Calculated properties

At the RPBE ΔSCF on r2SCAN+rVV10 geometries level, a surface Co atom (bonded to 9 Co, and to In of the adsorbate; level with the adsorbate-free surface's top heavy atom; one of 2 alike) beside reacted InCl3 (split into In (on Co) and 3 × Cl (on Co)) on adsorbate-free Co (0001) facet (adsorbed at a surface density of 1.19 × 10¹⁴ per cm²) (remark: its lab check passed, but had no case like this; other products may be lower; about the mean of a spin-split line) shows a Co 2p3/2 core-level shift with respect to the substrate line of -0.12 eV.